DFT results

formula, space group, system, method, remark, result
dissociation of adsorbed MoI4 into adsorbed MoI3 and I on Mo/Si-terminated tetragonal MoSi2(110), -, -, optB88-vdW//rev-vdW-DF2, this method puts whole depositions too far uphill, ΔE_rxn (species adsorbed separately) 0.26 eV
H interstitial in a TaN(001)/amorphous HfO2/TaN(001) stack containing 4.8 additional O per nm², -, "1.8 Å from the electrode's outer plane at interface 1, 8.0×10¹³ per cm²", PBEsol, one site in one model, number of electrons transferred from the defect to the electrode (Bader) -0.37; net Bader charge of the H atom -0.42 e
OH-terminated amorphous SiO2 (4.1 OH nm⁻²), -, "reaction [C2H3O2]* + Hf(OiPr)4 → OiPr* + [C2H3O2]Hf(OiPr)3 (Hf(OiPr)4 = tetraisopropoxohafnium) at a full inhibitor layer of acetic acid (bound by AcOH + OH* → C2H3O2* + H2O; 3.4 per nm²), 1.45 nm² cell", HSE06-D3(BJ)//r2SCAN+rVV10, not checked against measurements; one patch of a glass that a learned potential made; the slab has a lower form, "final-state energy with products adsorbed, relative to reactants at infinite separation -1.49 eV; ΔE, separated reactants → separated products -0.22 eV"
amorphous Si3N4 functionalized with fluorine at 4.3 atoms/nm² and NH at 4.3 groups/nm², -, "MoCl5 adsorbed, 1.16 nm² cell", r2SCAN+rVV10, one patch of a glass that a learned potential made; the slab has a lower form, nearest-neighbor distance from the molecule's Mo to surface N 2.30 angstrom; nearest-neighbor distance from the molecule's Cl to surface H 2.37 angstrom; largest Mo-Cl bond stretch on adsorption 5 %; net Bader charge on the adsorbed molecule -0.15 e
amorphous In2O3, -, "In atom (bonded to 6 O at 2.11 to 2.37 Å) (the higher in coupling of 2 such), defect-free, quenched sample 3", LAK on r2SCAN geometries, "such values missed their lab check, which had only other elements; a learned potential made the glass", ¹¹⁵In C_Q 120 MHz
Ti3Pd5, "P4/mmm, no. 123", r2SCAN structure, HSE06, the lattice has imaginary phonons at 295 K in one or more functionals, "specific Sharvin conductance, (001) plane 0.274 ×10¹⁵ S/m²; specific Sharvin conductance, (100) plane 0.597 ×10¹⁵ S/m²; specific Sharvin conductance, (110) plane 0.606 ×10¹⁵ S/m²; specific Sharvin conductance, (101) plane 0.578 ×10¹⁵ S/m²; specific Sharvin conductance, (111) plane 0.597 ×10¹⁵ S/m²"
gaseous Hf(OMe)4(PH3), -, -, PBE0-D3(BJ), -, shortest centre–ligand Hf–O bond length 1.914 angstrom; maximum centre–ligand Hf–O bond distance 1.947 angstrom; central-atom-to-ligand Hf-P distance 3.092 angstrom; intrinsic atomic orbital partial charge on the central hafnium 1.52 e; QTAIM charge on the central Hf 2.68 e
attack of HF(aq) that breaks the Si–N bond of Si(NHSiH3)3-NH2 (a cluster representing silicon nitride), -, "3 further explicit waters, etchant at 1 mol/L, associative path", PBE0-D3(BJ)/SMD//B3LYP-D4, this method missed its lab check, "ΔG(separated reactants → reactant complex) at 25 °C -2.7 kJ mol⁻¹; activation free energy from the separated reactants to the first transition state (Si–F bond formation) at 25 °C 22.8 kJ mol⁻¹; ΔGIM relative to the sum of the isolated reactants (adduct intermediate, T = 25 °C) -36.7 kJ mol⁻¹; G(TS2) − G(separated reactants) for the Si–N bond-breaking step at 25 °C -12.5 kJ mol⁻¹; ΔG(separated reactants → product complex) at 25 °C -42.7 kJ mol⁻¹"